{"formula": "Hf4 O7 S1", "sg": "P1, No. 1", "case": "under uniaxial strain of +2% in the [010] direction, other dimensions fixed", "xc": "PBE", "remark": "doubtful", "direction-averaged hole mass m_h (harmonic mean) [m₀]": 1.596}